DFT results

Compound & Space group & Case & Functional & Result \\
\hline
GeSSe & P2 & - & r²SCAN+D3(BJ) & shear modulus (VRH average) 14.47 GPa; Hill-averaged Young's modulus 37.45 GPa; polycrystalline Poisson's ratio ν (Hill average) 0.294 \\
Y2CoIr2Ni & C2/m & - & MACE-MPA-0 (machine-learned potential) & shear modulus (VRH average) 54.75 GPa; Hill-averaged Young's modulus 146.5 GPa; polycrystalline Poisson's ratio ν (Hill average) 0.338; longitudinal sound velocity v$_{l}$ (polycrystalline) 4.478 km s⁻¹; polycrystalline shear wave velocity 2.217 km s⁻¹; elastic-constant Debye temperature T$_{D}$ 288.7 K \\
La3Au3Sb2AsH3 & R3 & - & PET-MAD-S 1.6 (machine-learned potential) & shear modulus (VRH average) 29.10 GPa; Hill-averaged Young's modulus 76.71 GPa; elastic tensor component C$_{11}$ 128.4 GPa; elastic tensor component C$_{12}$ 60.12 GPa; elastic tensor component C$_{13}$ 47.87 GPa; elastic tensor component C$_{33}$ 83.95 GPa \\
Zn$_{2}$BiSbO$_{6}$ & R$\bar{3}$ & - & PET-OMat-S (machine-learned potential) & shear modulus (VRH average) 45.55 GPa; Hill-averaged Young's modulus 122.5 GPa; elastic tensor component C$_{11}$ 235.6 GPa; elastic tensor component C$_{12}$ 113.4 GPa; elastic tensor component C$_{13}$ 90.96 GPa; elastic tensor component C$_{33}$ 155.7 GPa \\
CoNi$_{4}$ & I4/m & - & MEAM (force field) & shear modulus (VRH average) 92.54 GPa; Hill-averaged Young's modulus 239.6 GPa; elastic tensor component C$_{11}$ 296.9 GPa; elastic tensor component C$_{12}$ 131.6 GPa; elastic tensor component C$_{13}$ 155.0 GPa; elastic tensor component C$_{33}$ 269.9 GPa \\
SrPdSn3 & I4mm & - & PET-OMat-S (machine-learned potential) & shear modulus (VRH average) 14.52 GPa; Hill-averaged Young's modulus 40.05 GPa; elastic tensor component C$_{11}$ 71.76 GPa; elastic tensor component C$_{12}$ 43.28 GPa; elastic tensor component C$_{13}$ 48.58 GPa; elastic tensor component C$_{33}$ 74.19 GPa \\
NaAlS$_{2}$ & P$\bar{3}$m1 & - & r2SCAN meta-GGA & shear modulus (VRH average) 41.72 GPa; Hill-averaged Young's modulus 103.3 GPa; elastic tensor component C$_{11}$ 147.8 GPa; elastic tensor component C$_{12}$ 46.13 GPa; elastic tensor component C$_{13}$ 21.45 GPa \\
Au6NiBi & P4/mmm & on the lattice of Pd6NiBi & PET-OMat-S (machine-learned potential) & shear modulus (VRH average) 27.18 GPa; Hill-averaged Young's modulus 78.73 GPa; elastic tensor component C$_{11}$ 272.4 GPa; elastic tensor component C$_{12}$ 239.4 GPa; elastic tensor component C$_{13}$ 247.3 GPa; elastic tensor component C$_{33}$ 266.6 GPa \\
Ca$_{2}$MgGeN & P4/mmm & - & SevenNet-l3i5 (machine-learned potential) & shear modulus (VRH average) 42.28 GPa; Hill-averaged Young's modulus 105.0 GPa; elastic tensor component C$_{11}$ 132.0 GPa; elastic tensor component C$_{12}$ 22.15 GPa; elastic tensor component C$_{13}$ 43.00 GPa; elastic tensor component C$_{33}$ 129.1 GPa \\
KO$_{2}$Cl & Cmcm & - & DFT (PBEsol) & shear modulus (VRH average) 8.37 GPa; Hill-averaged Young's modulus 22.22 GPa; polycrystalline Poisson's ratio ν (Hill average) 0.327; longitudinal sound velocity v$_{l}$ (polycrystalline) 3.615 km s⁻¹; polycrystalline shear wave velocity 1.833 km s⁻¹ \\
Ti$_{4}$CrPt$_{3}$ & P4/mmm & - & PET-OMat-S (machine-learned potential) & shear modulus (VRH average) 52.55 GPa; Hill-averaged Young's modulus 143.3 GPa; elastic tensor component C$_{11}$ 214.0 GPa; elastic tensor component C$_{12}$ 141.6 GPa; elastic tensor component C$_{13}$ 158.9 GPa; elastic tensor component C$_{33}$ 242.1 GPa \\
Hf$_{2}$Co$_{3}$Ga & R$\bar{3}$m & - & MACE-MPA-0 (machine-learned potential) & shear modulus (VRH average) 65.29 GPa; Hill-averaged Young's modulus 174.4 GPa; elastic tensor component C$_{11}$ 288.4 GPa; elastic tensor component C$_{12}$ 112.4 GPa; elastic tensor component C$_{13}$ 137.6 GPa; elastic tensor component C$_{33}$ 239.3 GPa \\
Sc$_{4}$PSeS$_{2}$ & P2/m & - & PET-OMat-S (machine-learned potential) & shear modulus (VRH average) 52.31 GPa; Hill-averaged Young's modulus 131.6 GPa; polycrystalline Poisson's ratio ν (Hill average) 0.258; longitudinal sound velocity v$_{l}$ (polycrystalline) 6.404 km s⁻¹; polycrystalline shear wave velocity 3.657 km s⁻¹; elastic-constant Debye temperature T$_{D}$ 455.2 K \\
MgGa$_{2}$Se$_{2}$S$_{2}$ & C2 & - & MACE-MPA-0+D3(BJ) (machine-learned potential) & shear modulus (VRH average) 21.15 GPa; Hill-averaged Young's modulus 54.91 GPa; polycrystalline Poisson's ratio ν (Hill average) 0.298; longitudinal sound velocity v$_{l}$ (polycrystalline) 4.311 km s⁻¹; polycrystalline shear wave velocity 2.313 km s⁻¹; elastic-constant Debye temperature T$_{D}$ 269.8 K \\
Mg5Ir6Al & Immm & - & PET-OMat-S (machine-learned potential) & shear modulus (VRH average) 80.95 GPa; Hill-averaged Young's modulus 206.2 GPa; polycrystalline Poisson's ratio ν (Hill average) 0.273; longitudinal sound velocity v$_{l}$ (polycrystalline) 4.629 km s⁻¹; polycrystalline shear wave velocity 2.585 km s⁻¹; elastic-constant Debye temperature T$_{D}$ 348.4 K \\
Ti4AlC2O & P-6m2 & on the lattice of Ti4GaC2O & MACE-MPA-0 (machine-learned potential) & shear modulus (VRH average) 89.11 GPa; Hill-averaged Young's modulus 224.0 GPa; elastic tensor component C$_{11}$ 293.9 GPa; elastic tensor component C$_{12}$ 90.41 GPa; elastic tensor component C$_{13}$ 80.47 GPa; elastic tensor component C$_{33}$ 292.1 GPa \\
W$_{2}$Ru$_{5}$Al & Amm2 & on the lattice of W2Ru5Co & PET-OMat-S (machine-learned potential) & shear modulus (VRH average) 98.40 GPa; Hill-averaged Young's modulus 267.3 GPa; polycrystalline Poisson's ratio ν (Hill average) 0.358; longitudinal sound velocity v$_{l}$ (polycrystalline) 5.751 km s⁻¹; polycrystalline shear wave velocity 2.703 km s⁻¹; elastic-constant Debye temperature T$_{D}$ 377.0 K \\
Cs3RbS2 & P-4m2 & - & DFT-LDA & shear modulus (VRH average) 5.50 GPa; Hill-averaged Young's modulus 15.17 GPa; elastic tensor component C$_{11}$ 28.39 GPa; elastic tensor component C$_{12}$ 19.75 GPa; elastic tensor component C$_{13}$ 14.48 GPa \\
LaCu4Sn2 & I4/mcm & - & PET-OMat-S (machine-learned potential) & shear modulus (VRH average) 38.25 GPa; Hill-averaged Young's modulus 99.96 GPa; elastic tensor component C$_{11}$ 150.0 GPa; elastic tensor component C$_{12}$ 35.62 GPa; elastic tensor component C$_{13}$ 56.30 GPa; elastic tensor component C$_{33}$ 190.0 GPa \\
PtFe$_{2}$Ni$_{5}$ & Cmmm & - & PET-OMat-S (machine-learned potential) & shear modulus (VRH average) 89.25 GPa; Hill-averaged Young's modulus 227.3 GPa; polycrystalline Poisson's ratio ν (Hill average) 0.274; longitudinal sound velocity v$_{l}$ (polycrystalline) 5.195 km s⁻¹; polycrystalline shear wave velocity 2.900 km s⁻¹; elastic-constant Debye temperature T$_{D}$ 422.9 K \\
Ta$_{2}$Co$_{9}$Ni & P4/mmm & - & EAM (force field) & shear modulus (VRH average) 75.96 GPa; Hill-averaged Young's modulus 202.4 GPa; elastic tensor component C$_{11}$ 265.4 GPa; elastic tensor component C$_{12}$ 174.9 GPa; elastic tensor component C$_{13}$ 169.6 GPa; elastic tensor component C$_{33}$ 251.6 GPa \\
Ba$_{2}$SbBr & R$\bar{3}$m & - & r2SCAN meta-GGA & shear modulus (VRH average) 13.11 GPa; Hill-averaged Young's modulus 32.87 GPa; elastic tensor component C$_{11}$ 44.99 GPa; elastic tensor component C$_{12}$ 15.05 GPa; elastic tensor component C$_{13}$ 15.51 GPa \\
CaInSbSe & R3m & - & SevenNet-l3i5 (machine-learned potential) & shear modulus (VRH average) 3.50 GPa; Hill-averaged Young's modulus 10.12 GPa; elastic tensor component C$_{11}$ 43.71 GPa; elastic tensor component C$_{12}$ 24.87 GPa; elastic tensor component C$_{13}$ 22.45 GPa; elastic tensor component C$_{33}$ 45.22 GPa \\
TaNb3As2Bi2 & Cm & - & PET-MAD-S 1.6 (machine-learned potential) & shear modulus (VRH average) 78.29 GPa; Hill-averaged Young's modulus 196.5 GPa; polycrystalline Poisson's ratio ν (Hill average) 0.255; longitudinal sound velocity v$_{l}$ (polycrystalline) 4.736 km s⁻¹; polycrystalline shear wave velocity 2.716 km s⁻¹; elastic-constant Debye temperature T$_{D}$ 330.4 K \\